r2SCAN+D4 gives Li2Ag4Te3(100) surface [P2_1/c] a γ_surf of 0.4 J/m2.

r²SCAN gives CuAl2-type Ta2Ni(100) surface (treated as non-magnetic) an E_vac − EF of 3.7 eV.

r²SCAN predicts that the (221) surface of W3Mo [Pm-3n] has an E_vac − EF of 4.3 eV.

Ziman's formula (on r2SCAN's electron-phonon coupling, with PBEsol's spin-orbit correction) predicts that HfTiOs2 [Fm-3m] (spin-orbit: if heavy) has a phonon-limited TCR at room temperature (r2SCAN, including any SOC correction) of 0.376 % per K.